MgIn2HfO6 in R3, -3% uniaxial strain along [11-20] | SevenNet-l3i5 (machine-learned potential) (remark: without LO-TO splitting) | highest-frequency Γ mode without LO–TO splitting: 646 1/cm
rhombohedral KSbTe2 in R-3m | r²SCAN (remark: without LO-TO splitting) | highest-frequency Γ mode without LO–TO splitting: 155 1/cm